DFT results

With DFT-PBEsol, we obtain for AlGaNP (space group Pmm2) a cell volume per atom of 15.1 Å3/atom.